crystal & symmetry & case & functional & remark & result \\
\hline
rutile-type GeO$_2$(110) slab with 5.6 HF per nm² adsorbed on its originally bare surface & - & lateral cell area of 1.07 nm² & r2SCAN+rVV10 & sensitive to the slab's thickness & initial-state mean Bader charge of the surface oxygen atoms that go on to bond 1 added H -1.23 e; mean Bader charge of surface O bonded to 1 added H, after modification -1.25 e; mean O–Ge back-bond length before modification, for back bonds that stay intact, surface O bonded to 1 of the added H 1.787 Å; mean bond distance from surface O carrying 1 added H to its back-bonded Ge neighbors, intact bonds, after modification 1.921 Å \\
(111)-oriented polar orthorhombic Hf$_{0.5}$Zr$_{0.5}$O$_2$ (space group Pca2_1) between short-circuited (0001)-oriented ruthenium electrodes & - & 6-cation-plane ordered-alloy film, hcp Ru electrodes strained to the film's in-plane lattice, abrupt monodomain model, P referenced to cubic fluorite, top electrode's interfacial plane replaced by Pt, polarization directed away from the top interface & PBEsol on r2SCAN+rVV10 geometries & not checked against measurements & ΔΦ$_{Bn}$ at the top interface vs. the unmodified interface 0.48 eV \\
the gas-phase dissociative electron attachment e⁻ + BCl2(NC4H8) → BCl(NC4H8)⁻ + Cl & - & ligand: pyrrolidino & B2GP-PLYP-D3(BJ)//ωB97X-D3(BJ) & not checked against measurements & 0 K thermochemical threshold energy 4.71 eV \\
amorphous InGaO_x (In/Ga = 2/1) & - & O atom (bonded to 2 In and 2 Ga; 3.36 Å from the defect) at an O vacancy holding one H (charge +1; as H on metal; the missing O was bonded to 1 In and 2 Ga; nearest metals In at 1.6 Å, Ga at 1.9 Å, Ga at 3.2 Å, In at 3.2 Å and Ga at 3.3 Å) & r²SCAN & not checked against measurements; a learned potential made the glass; includes a lasting rearrangement of the glass; without the cell's charged background, about 0.2 eV higher per unit of positive charge; with the core hole its sign may differ & initial-state O 1s binding energy relative to the average for oxygen in the defect-free film 0.39 eV; initial-state oxygen 1s core-electron binding energy minus that of the same atom without the defect 0.31 eV \\
wurtzite GaN & - & vacancy-S pair (V$_{\mathrm{N}}$–S$_{\mathrm{N}}$), spin magnetic moments of 1 and 0 μB in charge states +1 and 0, respectively & HISS & such values missed their lab check & E(q = +1, R$_{eq}$ of q = 0) − E(q = +1, R$_{eq}$ of q = +1) 0.80 eV; HR factor, q = +1, starting at the q = 0 geometry 27; effective vibrational quantum ħΩ at charge +1 along the generalized coordinate Q between charge states +1 and 0 26 meV; E(q = 0, R$_{eq}$ of q = +1) − E(q = 0, R$_{eq}$ of q = 0) 0.81 eV; HR factor, q = 0, starting at the q = +1 geometry 25; effective vibrational quantum ħΩ at charge 0 along the generalized coordinate Q between charge states +1 and 0 29 meV \\
added helium atom in amorphous TaN & - & in one cell, at the highest saddle of the easiest endless path, with nearby atoms Ta 1.91, N 2.08, Ta 2.27 Å away & r²SCAN & a learned potential made the glass & net Bader charge of the helium atom -0.12 e; He partial volume (approx.) 3.8 Å³; greatest distance moved by a host atom (one of the tantalum atoms) 1.11 Å \\
RuCp2 adsorbed on bare zinc-blende ZnS(110) & - & molecularly adsorbed at 0.82 per nm² & rev-vdW-DF2//r2SCAN+rVV10 & the same calculation in r2SCAN+rVV10 missed its lab check & adsorption energy, defined as E(adsorbate/surface) − E(surface) − E(free adsorbate) -0.58 eV \\
4H-SiC(0001) with one OH group on each top-layer Si & - & reaction O-H* + AlMe3 → O-AlMe2* + CH4 (first ligand exchange), periodic cell with a 0.98 nm² cross section & HSE06-D3(BJ)//r2SCAN+rVV10 & on the hexagonally stacked one of this polytype's two terraces & position of the reacted slab's lowest empty electronic state relative to E$_{vac}$ after release of any product gas -3.48 eV \\
hexagonal indium nitride (InN) & P6$_3$mc & substitutional Sb on the In site at the (10$\bar{1}$0) IDB*, defect charge of 0 & HSE06 on r2SCAN geometries & not checked against measurements; the cell has little or no gap & E$_{seg}$ at the site nearest the fault plane, negative for binding 0.079 eV; segregation energy at the lowest-energy site near the fault (negative = bound) -0.130 eV \\
amorphous InGaO_x (In/Ga = 1/1) & - & O atom (bonded to 2 In and 1 Ga; 3.28 Å from the defect) at an O vacancy holding one H (charge +1; as H on metal; the missing O was bonded to 1 In and 2 Ga; nearest metals Ga at 1.9 Å, In at 2.2 Å, Ga at 2.4 Å, Ga at 2.9 Å and Ga at 3.5 Å) & LAK on r2SCAN geometries & such values missed their lab check; a learned potential made the glass & ¹⁷O NMR quadrupolar coupling parameter C_Q 4.06 MHz \\
(CH3)2NNH2* dissociation to CH3N(CH2)NH2* + H* on F/Ru(0001) with 11.8 F atoms/nm² & - & 1.02 nm² of surface per periodic cell & rev-vdW-DF2 & the barrier may be too high, as the path starts above the reactants' lowest state & d(C–H) at the transition state for the bond being cleaved 1.55 Å; TS imaginary mode frequency with a frozen slab (absolute value) 812 cm^-1; q$_{Bader}$(ads) at the TS 0.45 e; zero-point energy contribution to the forward activation barrier -0.11 eV \\
cubic BAs & F$\bar{4}$3m & Ag on the B site (Ag$_{\mathrm{B}}$) & HSE06 & - & shortest Ag–As separation, defect charge +1 2.35 Å; Ag displacement from the ideal lattice site, charge state +1 0.09 Å; shortest Ag–As separation, defect charge 0 2.33 Å; Ag displacement from the ideal lattice site, charge state 0 0.07 Å; shortest Ag–As separation, defect charge -1 2.32 Å; Ag displacement from the ideal lattice site, charge state -1 0.08 Å \\
pristine NiAl(110) & - & F atom (in C4F4; bonded to C; F-C 1.37 Å; one of 2 alike) of reacted hexafluorobutadiene (split into 2 × F (on Al) and C4F4 (on Al and Ni)), θ = 1.08 nm⁻² & RPBE ΔSCF on r2SCAN+rVV10 geometries & not checked against measurements; other products may be lower & core-level F 1s binding-energy shift (relative to F bonded to C in gaseous C4F6, a weighted mean over 6 such atoms, after adding the adsorbate-free surface's work function) -3.81 eV \\
amorphous In-Ga-Zn oxide (In:Ga:Zn = 1:3:2) & - & Ga atom (neighbours O at 1.81, 1.83, 1.91 and 1.95 Å; nearest metal Zn at 2.96 Å; 3.86 Å from the defect) at interstitial H (charge +1; as a hydroxyl; nearest metals Ga at 2.3 Å, Ga at 2.4 Å, Zn at 2.5 Å, Zn at 2.9 Å and Ga at 3.1 Å) & r²SCAN & not checked against measurements; a learned potential made the glass; includes a lasting rearrangement of the glass; without the cell's charged background, about 0.2 eV higher per unit of positive charge; with the core hole its sign may differ & initial-state Ga 1s binding energy relative to the average for gallium in the defect-free film 0.34 eV; initial-state gallium 1s core-electron binding energy minus that of the same atom without the defect 0.21 eV \\
a free-standing (0001) film of 7 cation layers cut from α (corundum, R-3c) Al2O3 & - & indexed on a 4.8 × 4.8 × 13.0 Å cell, 2×2 cell, bare, doped with 1 Sc for Al per 78 Å² cell, dopants in the outermost cation layer & PBEsol on r2SCAN+rVV10 geometries & not checked against measurements & solution energy (taking up bixbyite Sc2O3 and giving off corundum) 0.339 eV per Sc; change in vacuum-level discontinuity on dopant incorporation (surface near the dopants minus remote surface) -0.88 eV \\
cubic indium aluminum phosphide (InAl$_3$P$_4$) & P$\bar{4}$3m & Ag on the In site (Ag$_{\mathrm{In}}$), ordered alloy, chemical potentials referenced to the elemental phases & HSE06 & not checked against measurements & E$_{form}$ (E$_F$ at midgap) 2.47 eV; favored charge state for the Fermi level at the gap center -1 e; formation energy (charge +1, Fermi level at VBM) 2.74 eV; formation energy (charge 0, Fermi level at VBM) 2.94 eV; formation energy (charge -1, Fermi level at VBM) 3.67 eV; formation energy (charge -2, Fermi level at VBM) 4.89 eV \\